Calculated properties

diamond (C), sodium substitutional (Na_C), net spin 3 μB at charge 0 and 2 μB at charge -1 by DD-r2SCAN (remark: the spin is unsure) → transition level above valence band (0/-1) 3.43 eV, transition level below conduction band (0/-1) 2.16 eV
MgZn3Se4 (P-43m), interstitial B, an ordered alloy by G₀W₀@r2SCAN + r2SCAN relaxation energies (remark: a lower state may be missing; the host's gap may be too narrow; not converged with the cell's size; not checked against measurements) → transition level above valence band (+1/0) 2.46 eV, transition level above valence band (0/-1) 2.57 eV
corundum (Al2O3), indium atom occupying an aluminum lattice site (In_Al), net spin 1 μB at charge +1 and 0 μB at charge 0 by HISS (remark: this method missed its lab check) → transition level above valence band (+1/0) 0.66 eV, transition level below conduction band (+1/0) 8.79 eV
Hf1 O4 Zr1 (No. 7), defect pair of hydrogen in an interstitial position and a tantalum atom occupying a hafnium lattice site (H_i–Ta_Hf), net spin 1 μB at charge -1 and 0 μB at charge -2, in a metastable form at charge -2 by DFT-r2SCAN (remark: this method missed its lab check) → transition level above valence band (-1/-2) 4.29 eV, transition level below conduction band (-1/-2) 0.17 eV